Calculations on the reaction C2F3O2* + H2 → CF3COOH + H* at a full inhibitor layer of CF3COOH (bound by CF3COOH + OH* → C2O2F3* + H2O; 0.7 per nm²) on methylated amorphous SiO2 with 2.8 Si-CH3/nm² and 1.4 OH/nm² (model of SiOCH) (1.45 nm² slab cell, gas phase at 10 Pa) with transition-state theory on r²SCAN+rVV10 (remark: this method missed its lab check on layers' densities and losses; one patch of a glass that a learned potential made; the slab may have a lower form) yield a log10 of the net rate per site in s⁻¹ at 150 °C, for this reaction in the absence of competing ones of -19.4, a log10 of the net rate per site in s⁻¹ at 250 °C, for this reaction in the absence of competing ones of -15.3, a log10 of the net rate per site in s⁻¹ at 350 °C, for this reaction in the absence of competing ones of -12.5 and a log10 of the net rate per site in s⁻¹ at 450 °C, for this reaction in the absence of competing ones of -10.5. With transition-state theory on optB88-vdW//r²SCAN+rVV10, we obtain for the reaction Ru(tmm)(CO)3 → Ru(tmm)(CO)2* + CO (Ru(tmm)(CO)3 = tricarbonyl(trimethylenemethane)ruthenium) at a full inhibitor layer of aniline (bound by aniline + OH* → C6H6N* + H2O; 2.7 per nm²) on amorphous TiO2 surface with an OH density of 4.1 nm⁻² (1.46 nm² slab cell, gas phase at 10 Pa) (remark: not checked against measurements; from a constrained structure, not a true saddle; one patch of a glass that a learned potential made; with estimated vibrations) a log10 of the net rate per site in s⁻¹ at 150 °C, for this reaction in the absence of competing ones of -7.9, a log10 of the net rate per site in s⁻¹ at 250 °C, for this reaction in the absence of competing ones of -6.6 and a log10 of the net rate per site in s⁻¹ at 350 °C, for this reaction in the absence of competing ones of -5.6. With transition-state theory on rev-vdW-DF2//r²SCAN+rVV10, we obtain for the reaction HfCl4 → HfCl3* + Cl* at a full inhibitor layer of ethanol (bound by EtOH + OH* → C2H5O* + H2O; 5.9 per nm²), less one molecule per cell, on amorphous HfO2 surface with an OH density of 6.7 nm⁻² (1.19 nm² slab cell, gas phase at 10 Pa) (remark: not checked against measurements; one patch of a glass that a learned potential made; the product can fall back, so it assumes a further step that takes 1 s; the top may be a constrained point on the way into the layer; with estimated vibrations) a log10 of the net rate per site in s⁻¹ at 150 °C, for this reaction in the absence of competing ones of -9.1, a log10 of the net rate per site in s⁻¹ at 250 °C, for this reaction in the absence of competing ones of -10.0 and a log10 of the net rate per site in s⁻¹ at 350 °C, for this reaction in the absence of competing ones of -10.5. Calculations on the reaction [C4H9S]* + Hf(NMe2)4 → NMe2* + [C4H9S]Hf(NMe2)3 (Hf(NMe2)4 = tetrakis(dimethylamido)hafnium) at a full inhibitor layer of butanethiol (bound by BuSH → C4H9S* + ½ H2; 5.6 per nm²), less one molecule per cell, on bare Cu(110) surface (1.08 nm² slab cell, gas phase at 10 Pa) with transition-state theory on r²SCAN+rVV10 (remark: not checked against measurements; a higher saddle may lie on the way; a surface atom is drawn up, over an unknown barrier; an inhibitor lifts off the surface, over an unknown barrier; from a constrained structure, not a true saddle; the true top may be higher; with estimated vibrations) yield a log10 of the net rate per site in s⁻¹ at 150 °C, for this reaction in the absence of competing ones of -27.1, a log10 of the net rate per site in s⁻¹ at 250 °C, for this reaction in the absence of competing ones of -23.0 and a log10 of the net rate per site in s⁻¹ at 350 °C, for this reaction in the absence of competing ones of -20.1. With transition-state theory on optB88-vdW//r²SCAN+rVV10, we obtain for the reaction RuCp2 → C10H9Ru* + H* (by C-H scission; RuCp2 = bis(cyclopentadienyl)ruthenium) at a full inhibitor layer of butanal (bound by butanal → C4H7O* + ½ H2; 3.8 per nm²), less one molecule per cell, on bare Ru(0001) (1.57 nm² cell, gas at 10 Pa) (remark: not checked against measurements; assumes that the H is carried off; the inhibitors move aside, over an unknown barrier; with estimated vibrations) a log10 of the net rate per site in s⁻¹ at 150 °C, for this reaction in the absence of competing ones of 4.2, a log10 of the net rate per site in s⁻¹ at 250 °C, for this reaction in the absence of competing ones of 4.2 and a log10 of the net rate per site in s⁻¹ at 350 °C, for this reaction in the absence of competing ones of 4.0. With transition-state theory on rev-vdW-DF2//r²SCAN+rVV10, we obtain for the reaction phenol → C6H5O* + H* (by C-H scission, on the surface's metal atoms) on clean TiN (100) facet (1.16 nm² slab cell, gas phase at 10 Pa) (remark: this method missed its lab check on sticking probabilities; assumes that the H is carried off; with estimated vibrations) a log10 of the net rate per site in s⁻¹ at 150 °C, for this reaction in the absence of competing ones of -7.4, a log10 of the net rate per site in s⁻¹ at 250 °C, for this reaction in the absence of competing ones of -6.1, a log10 of the net rate per site in s⁻¹ at 350 °C, for this reaction in the absence of competing ones of -5.2 and a log10 of the net rate per site in s⁻¹ at 450 °C, for this reaction in the absence of competing ones of -4.6. With transition-state theory on ωB97M-V//r²SCAN+rVV10, we obtain for the reaction O-H* + HfCl4 → O-HfCl3* + HCl at a full inhibitor layer of butylphosphonic acid (bound by BuPO3H2 + OH* → PC4H10O3* + H2O; 4.7 per nm²), less one molecule per cell, on amorphous Ta2O5 surface with an OH density of 4.7 nm⁻² (1.27 nm² slab cell, gas phase at 10 Pa) (remark: not checked against measurements; an unconfirmed saddle; one patch of a glass that a learned potential made; the reference layer relaxed to a lower form; the slab has a lower form; with estimated vibrations) a log10 of the net rate per site in s⁻¹ at 150 °C, for this reaction in the absence of competing ones of -15.1, a log10 of the net rate per site in s⁻¹ at 250 °C, for this reaction in the absence of competing ones of -9.7 and a log10 of the net rate per site in s⁻¹ at 350 °C, for this reaction in the absence of competing ones of -6.1. Calculations on the reaction Mo(cht)(CO)3 → Mo(cht)(CO)2* + CO (Mo(cht)(CO)3 = tricarbonyl(cycloheptatriene)molybdenum) at a full inhibitor layer of ethanol (bound by EtOH + OH* → C2H5O* + H2O; 5.4 per nm²) on amorphous Al2O3 surface with an OH density of 7.2 nm⁻² (1.11 nm² slab cell, gas phase at 10 Pa) with transition-state theory on HSE06-D3(BJ)//r²SCAN+rVV10 (remark: not checked against measurements; from a constrained structure, not a true saddle; one patch of a glass that a learned potential made; the final products' energy is unknown; the slab has a lower form; with estimated vibrations) yield a log10 of the net rate per site in s⁻¹ at 150 °C, for this reaction in the absence of competing ones of -59.2, a log10 of the net rate per site in s⁻¹ at 250 °C, for this reaction in the absence of competing ones of -48.4 and a log10 of the net rate per site in s⁻¹ at 350 °C, for this reaction in the absence of competing ones of -40.9. With transition-state theory on rev-vdW-DF2//r²SCAN+rVV10, we obtain for the reaction butanal → C4H7O* + H* (by C-H scission) on Cu2O(100) with 5.6 bridging OH per nm² (a model of copper's native oxide) (1.43 nm² cell, gas at 10 Pa) (remark: this method missed its lab check on sticking probabilities; a by-product's leaving isn't counted; the product can fall back, so it assumes a further step that takes 1 s; with estimated vibrations) a log10 of the net rate per site in s⁻¹ at 150 °C, for this reaction in the absence of competing ones of -14.0, a log10 of the net rate per site in s⁻¹ at 250 °C, for this reaction in the absence of competing ones of -14.1, a log10 of the net rate per site in s⁻¹ at 350 °C, for this reaction in the absence of competing ones of -14.1 and a log10 of the net rate per site in s⁻¹ at 450 °C, for this reaction in the absence of competing ones of -14.2. With transition-state theory on r²SCAN+rVV10, we obtain for the reaction O-[C3H9Si]* + Ru(EtCp)2 → O-Ru(EtCp)* + [C3H9Si]EtCp (Ru(EtCp)2 = bis(ethylcyclopentadienyl)ruthenium) at a full inhibitor layer of (dimethylamino)trimethylsilane (bound by SiMe3(NMe2) + H* → SiC3H9* + C2H7N; 2.0 per nm²), less one molecule per cell, on β-Si3N4(0001) with 6.0 OH and 6.0 NH per nm² (1.50 nm² cell, gas at 10 Pa) (remark: not checked against measurements; from a constrained structure, not a true saddle; the final products' energy is unknown; the slab has a lower form; with estimated vibrations) a log10 of the net rate per site in s⁻¹ at 150 °C, for this reaction in the absence of competing ones of -57.7, a log10 of the net rate per site in s⁻¹ at 250 °C, for this reaction in the absence of competing ones of -46.9 and a log10 of the net rate per site in s⁻¹ at 350 °C, for this reaction in the absence of competing ones of -39.6. Calculations on the reaction SiH3(NiPr2) → SiH3* + NiPr2* (SiH3(NiPr2) = (diisopropylamino)silane) at a full inhibitor layer of butanethiol (bound by BuSH → C4H9* + S* + ½ H2; 2.7 per nm²) on bare W(110) surface (1.48 nm² slab cell, gas phase at 10 Pa) with transition-state theory on r²SCAN+rVV10 (remark: not checked against measurements; an unconfirmed saddle; the inhibitors move aside, over an unknown barrier; the product can fall back, so it assumes a further step that takes 1 s; with estimated vibrations) yield a log10 of the net rate per site in s⁻¹ at 150 °C, for this reaction in the absence of competing ones of -20.9, a log10 of the net rate per site in s⁻¹ at 250 °C, for this reaction in the absence of competing ones of -17.7 and a log10 of the net rate per site in s⁻¹ at 350 °C, for this reaction in the absence of competing ones of -17.2. With transition-state theory on HSE06-D3(BJ)//r²SCAN+rVV10, we obtain for the reaction Si-H* + Ru(C6H6)(chd) → Si-Ru(C6H6)(chd·H)* (Ru(C6H6)(chd) = (benzene)(1,3-cyclohexadiene)ruthenium) on Si(100)-(2×1):H with one H per dimer atom (1.18 nm² slab cell, gas phase at 10 Pa) (remark: r2SCAN+rVV10 missed its lab check on sticking probabilities; a lower path may exist; the product can fall back, so it assumes a further step that takes 1 s; with estimated vibrations) a log10 of the net rate per site in s⁻¹ at 150 °C, for this reaction in the absence of competing ones of -9.2, a log10 of the net rate per site in s⁻¹ at 250 °C, for this reaction in the absence of competing ones of -8.6, a log10 of the net rate per site in s⁻¹ at 350 °C, for this reaction in the absence of competing ones of -9.6 and a log10 of the net rate per site in s⁻¹ at 450 °C, for this reaction in the absence of competing ones of -10.4.